First-principles data

SrMg4Pt2 in P42/mnm; r²SCAN; enthalpy of formation: -0.69 eV/atom
C$_{9}$H$_{8}$O$_{2}$S in P2$_{1}$; r2SCAN+rVV10; enthalpy of formation: -0.07 eV/atom
ZnV$_{3}$(P$_{2}$O$_{7}$)$_{2}$ in P2$_{1}$/c; r2SCAN+U; enthalpy of formation: -2.38 eV/atom
HfNiAuAl in P-3m1; r²SCAN; enthalpy of formation: -0.61 eV/atom
Y$_{2}$Pt$_{3}$Zn in P6$_{3}$/mmc; r²SCAN; enthalpy of formation: -1.12 eV/atom
NdPmBr$_{3}$ in C2/m; r2SCAN+rVV10; enthalpy of formation: -1.79 eV/atom
Rh$_{4}$CuIn$_{3}$ in P4/mmm; r²SCAN; enthalpy of formation: -0.39 eV/atom
CsRh(HF$_{2}$)F$_{4}$ in P$\bar{1}$; r²SCAN; enthalpy of formation: -2.08 eV/atom